Task: estimate the M06 result for ordered Zn0.4Cd0.6S0.2Se0.8 (Imm2) (+1.5% biaxial strain in the (001) plane) (remark: doubtful: the k-mesh, or the interpolation on it, may be too coarse).
Answer: calculated E_g 2.1 eV

Task: estimate the hybrid DFT (HSE06) result for ordered Nb0.5Ta0.5W0.5Mo0.5 (Cmm2).
Answer: calculated E_g 0.0 eV

Q: What does r2SCAN+D3(BJ) give for ordered AlP0.6Sb0.4 (R3m)?
A: The calculated E_g is 0.4 eV.

Q: What does hybrid DFT (HSE06) give for HfAg2Au (I4/mmm)?
A: The calculated E_g is 0.0 eV.

Task: estimate the AM05 result for Pb5Au2O8 (I4/mmm) (on the lattice of Ba5Au2O8).
Answer: calculated E_g 0.0 eV

Task: estimate the optB88-vdW result for Co3Ge2 (R-3m).
Answer: calculated E_g 0.0 eV

Task: estimate the DD-r2SCANH result for ordered Sc0.5Al0.5N (R-3m) (+6.75% shear strain between [1-100] and [11-20]).
Answer: calculated E_g 1.8 eV

Task: estimate the DFT (LDA) result for ordered Mg0.25Zn0.75Se0.5Te0.5 (P3m1) (-3.6% biaxial strain in the (0001) plane).
Answer: calculated E_g 0.4 eV

Task: estimate the hybrid DFT (HSE06) result for HgBiP (P3m1).
Answer: calculated E_g 0.0 eV

Q: What does SCAN give for NaNbO3 (P4mm)?
A: The calculated E_g is 2.1 eV.
When NaNbO3 (perovskite, Pbcm) is measured, the band gap is 3.3 eV.

Task: estimate the hybrid DFT (HSE06) result for Sb2GeS (I-42d).
Answer: calculated E_g 0.0 eV

Task: estimate the DD-r2SCANH result for AlBiO3 (C2/m) (+2% biaxial strain in the (001) plane, other dimensions held).
Answer: calculated E_g 4.7 eV

Task: estimate the SCAN result for KNa2TlCl4 (P2/m).
Answer: calculated E_g 4.0 eV

Q: What does hybrid DFT (HSE06) give for ordered In0.5Ga0.5As0.25P0.5Sb0.25 (P2) (at 0.5 GPa)?
A: The calculated E_g is 0.6 eV.

Q: What does DFT (PBEsol) give for tetragonal YNbO4 (I41/a) (-0.75% uniaxial strain along [001])?
A: The calculated E_g is 3.8 eV.
Experimentally, unstrained YNbO4 (C2/c) has an optical gap of 4.4 eV (luminescence excitation spectrum).

Task: estimate the DFT (PBEsol) result for Zr4N3 (Cmmm) (on the lattice of Ti4N3).
Answer: calculated E_g 0.0 eV

Task: estimate the hybrid DFT (HSE06) result for Nb3Ru2Mo4 (P-3m1).
Answer: calculated E_g 0.0 eV

Task: estimate the hybrid DFT (HSE06) result for ZrAgGa2 (P4/mmm) (at 6 GPa).
Answer: calculated E_g 0.0 eV

Task: estimate the GW (G0W0 from r2SCAN) result for RbGeH3 (P21/m).
Answer: calculated E_g 4.4 eV

Q: What does hybrid DFT (HSE06) give for MgAgAs-type ScAuSn (-3% uniaxial strain along [001])?
A: The calculated E_g is 0.1 eV.

Q: What does DFT (r2SCAN) give for Ni2CuGa (P4/mmm) (on the lattice of Pt2CuGa)?
A: The calculated E_g is 0.0 eV.

Task: estimate the v2-sregTM result for CaMg5Se6 (C2/m) (at 4 GPa).
Answer: calculated E_g 2.6 eV

Q: What does mBEEF give for TaTiRh4Al6 (I4/mmm)?
A: The calculated E_g is 0.0 eV.

Task: estimate the hybrid DFT (HSE06) result for ordered Mg0.5Cd0.5S0.25Te0.75 (Cm) (-3.6% biaxial strain in the (001) plane, other dimensions held).
Answer: calculated E_g 2.2 eV

Q: What does hybrid DFT (HSE06) give for SrMg2Pb2 (I4/mmm)?
A: The calculated E_g is 0.0 eV.

Q: What does DD-RSH-CAM give for ScAl2N3 (Imm2)?
A: The calculated E_g is 4.3 eV.

Q: What does MS-B86bl give for BaAgZnAs2 (I-4m2) (on the lattice of BaCuZnAs2)?
A: The calculated E_g is 0.0 eV.

Q: What does hybrid DFT (HSE06) give for Sb4O4TeS (Cmmm) (remark: doubtful)?
A: The calculated E_g is 0.2 eV.

Task: estimate the hybrid DFT (HSE06) result for D03 Ta3W (Fm-3m).
Answer: calculated E_g 0.0 eV

Q: What does B1WC give for BaSr2Bi2 (P-3m1)?
A: The calculated E_g is 1.1 eV.

Q: What does DD-r2SCANH give for InNbO4 (Pnc2) (-1.2% biaxial strain in the (001) plane)?
A: The calculated E_g is 5.7 eV.

Task: estimate the AM05 result for LaCoAl5 (P4/mmm) (at 6 GPa).
Answer: calculated E_g 0.0 eV